Q: What does PBEsol ΔSCF on r2SCAN+rVV10 geometries give for a surface Cu atom (bonded to 9 Cu, and to C of the adsorbate; 0.1 Å above the adsorbate-free surface's top heavy atom; one of 3 alike) beside the adsorbed product of the step Pt(MeCp)Me3 → Pt(MeCp)Me2* + Me* on pristine Cu(111) (coverage 1.14 per nm²) (remark: its lab check passed, but had no case like this; the product may have lower forms)?
A: The BE(Cu 2p3/2) relative to the Fermi edge with single-line experimental calibration is 932.65 eV and the Cu 2p3/2 binding energy shift relative to the substrate peak is -0.16 eV.